Compound  Space group  System  Theory  Result
PTO (PbTiO3)  Pm  lead-site gallium, sublattice concentration 1/6  PBE  lattice constant a 3.826 Å; lattice constant b 3.823 Å; lattice constant c 4.815 Å; mean distance from the doped site to its 4 nearest neighbours 2.048 Å; change in volume per atom 0.217 %
Hf2Zr2NbN5  R3m  nitrogen-site phosphorus (next to 3 Hf and 3 Nb), sublattice concentration 1/20  PBE  lattice constant a 3.237 Å; lattice constant c 39.73 Å; mean distance from the doped site to its 6 nearest neighbours 2.463 Å; change in volume per atom 2.632 %
HfZrCN  R3m  -  PBEsol  lattice constant a 3.242 Å; lattice constant c 15.90 Å
Ta3Ge2Si4  C222  -  PBEsol  lattice constant a 4.813 Å; lattice constant b 8.364 Å; lattice constant c 6.609 Å; density 9.992 g/cm³; mean distance to the nearest neighbour 2.567 Å; shortest distance between two atoms 2.519 Å
Ti7Nb3Si6  P-62m  titanium-site tantalum (8-fold site), Ta doping level: 7.14%  r2SCAN  lattice constant a 7.491 Å; lattice constant c 5.116 Å; mean distance from the doped site to its 8 nearest neighbours 2.633 Å; change in volume per atom 0.431 %
RuCuAl4  R-3m  copper-site zinc, Zn doping level: 14.3%  PBE  lattice constant a 4.128 Å; lattice constant c 20.47 Å; mean distance from the doped site to its 8 nearest neighbours 2.617 Å; change in volume per atom 0.684 %
ε-iron monosilicide  -  silicon-site tin, sublattice concentration 1/16  PBE  lattice constant a 4.523 Å; mean distance from the doped site to its 13 nearest neighbours 2.677 Å; change in volume per atom 3.996 %
Sc2GaN3  P-1  scandium-site titanium (site 3 of 3), sublattice concentration 1/8  PBE  lattice constant a 3.114 Å; lattice constant b 5.456 Å; lattice constant c 8.198 Å; mean distance from the doped site to its 6 nearest neighbours 2.159 Å; change in volume per atom -1.378 %
GaAlO3  Cc  -  PBEsol  lattice constant a 9.849 Å; lattice constant b 5.614 Å; lattice constant c 5.010 Å
YIrCoSi2  I-4m2  -  PBE  lattice constant a 3.974 Å; lattice constant c 9.952 Å; density 8.372 g/cm³; mean distance to the nearest neighbour 2.496 Å; shortest distance between two atoms 2.353 Å
MgZn2O3  Imm2  -  PBEsol  lattice constant a 3.239 Å; lattice constant b 9.676 Å; lattice constant c 4.536 Å; density 4.745 g/cm³; mean distance to the nearest neighbour 1.969 Å; shortest distance between two atoms 1.962 Å
SnSi2Ge3  P3m1  tin-site aluminum, sublattice concentration 1/4  PBEsol  lattice constant a 4.006 Å; lattice constant c 10.01 Å; mean distance from the doped site to its 4 nearest neighbours 2.450 Å; change in volume per atom -1.975 %